First-principles data

[r2SCAN+SOC] orthorhombic In2Au3Sb(010) surface (Cmcm, No. 63), 11.1 Å film (remark: doubtful: it includes the strain energy of another functional's geometry): surface energy = 0.7 J/m2
[LDA] monoclinic Ga5ZnAg6(010) surface (C2/m, No. 12), 4.4 Å film (remark: doubtful: it includes the strain energy of another functional's geometry): surface energy = 1.1 J/m2
[HISS] cubic RuHfSb(110) surface (F-43m, No. 216), 4.4 Å film (remark: doubtful: it includes the strain energy of another functional's geometry): surface energy = 1.6 J/m2
[PBEsol] BaAs3 (P21/c), (100) surface, 12.9 Å film: surface energy = 0.4 J/m2
[MACE-MPA-0 (machine-learned potential)] monoclinic Al3PAs2(100) surface (C2, No. 5), 11.9 Å film: surface energy = 0.7 J/m2
[MACE-MPA-0 (machine-learned potential)] orthorhombic Pt8Cr2V(001) surface (Immm, No. 71), 17.3 Å film: surface energy = 1.8 J/m2
[r2SCAN] ZrTi2Nb2N5 (I4mm), (110) surface, 8.7 Å film: surface energy = 1.3 J/m2
[PBEsol] tetragonal NiMo4Ta5(110) surface (P4/mmm, No. 123), 6.8 Å film: surface energy = 2.9 J/m2
[r2SCAN] orthorhombic VTiGe(100) surface (Pnma, No. 62), 9.9 Å film (remark: doubtful: the cells may be in different spin or electronic states, so their differences needn't come from the stated change): surface energy = 2.8 J/m2
[PET-OMat-S (machine-learned potential)] orthorhombic FeSc3C4(010) surface (Immm, No. 71), 8.6 Å film: surface energy = 2.1 J/m2
[PBEsol] HfTiN2 (P63/mmc), (11-20) surface, 6.1 Å film: surface energy = 2.9 J/m2
[optPBE-vdW] tetragonal YMg5Ba4(110) surface (P4/mmm, No. 123), 11.6 Å film (remark: doubtful: it includes the strain energy of another functional's geometry): surface energy = 0.5 J/m2